## amorphous Zr2Al2O7, reaction Al-O + HCl → Al-Cl + H-O of one molecule with one Al-O bond, at one 2.08 Å bond picked as typical, with the attacked Al bonded to 5 O, and the leaving O to 2 Al and 2 Zr at angles of 91°, 94° and 109° to the bond
r²SCAN+rVV10 results
remark: a learned potential made the glass; the molecule falls apart with no barrier
theoretical supercell band gap at Γ in the product state: 4.42 eV

## InGaZnO4 with an amorphous structure, reaction Zn-O + HCl → Zn-Cl + H-O of one molecule with one Zn-O bond, at one 1.97 Å bond picked for a low product, with the attacked Zn bonded to 4 O, and the leaving O to 2 Zn and 2 In at angles of 84°, 113° and 166° to the bond
PBE0-D3(BJ) on r²SCAN+rVV10 geometries results
remark: a learned potential made the glass; the molecule falls apart with no barrier; the attacked bond doesn't fully break
theoretical supercell band gap at Γ in the product state: 3.30 eV

## amorphous Si40O40N18C10H14 cell representing SiOCN with 11 at.% H, reaction Si-C + H2S → Si-SH + H-C of one molecule with one Si-C bond, at one 1.98 Å bond picked for a low transition state and for a low product, with the attacked Si bonded to 2 O, 1 N and 1 C, and the leaving C to 2 H and 2 Si at angles of 97°, 109° and 140° to the bond
r²SCAN+rVV10 results
remark: the glass is a bond-switching model
theoretical electronic gap of the cell at k = 0 before the gas molecule enters: 4.68 eV
theoretical Eg(Γ) of the cell in the reactant complex: 4.68 eV
theoretical HOMO–LUMO gap of the transition-state cell at Γ: 3.65 eV
theoretical supercell band gap at Γ in the product state: 4.76 eV

## As2Se3 with an amorphous structure, reaction Se-Se + H2O → Se-OH + H-Se of one molecule with one Se-Se bond, at one 2.31 Å bond picked as typical, with the attacked Se bonded to 1 Se and 1 As, and the leaving Se to 1 Se and 1 As at an angle of 103° to the bond
PBE0-D3(BJ) on r²SCAN+rVV10 geometries results
remark: a learned potential made the glass
theoretical electronic gap of the cell at k = 0 before the gas molecule enters: 2.53 eV
theoretical Eg(Γ) of the cell in the reactant complex: 2.51 eV
theoretical HOMO–LUMO gap of the transition-state cell at Γ: 2.47 eV
theoretical supercell band gap at Γ in the product state: 2.62 eV

## amorphous SiO2 structure of typical density obtained via bond-switching moves, reaction Si-O + HBr → Si-Br + H-O of one molecule with one Si-O bond, at one 1.6 Å bond picked as typical, with the attacked Si bonded to 4 O, and the leaving O to 2 Si at an angle of 147° to the bond
PBE0-D3(BJ) on r²SCAN+rVV10 geometries results
remark: the glass is a bond-switching model; the attacked bond doesn't fully break
theoretical supercell band gap at Γ in the product state: 6.23 eV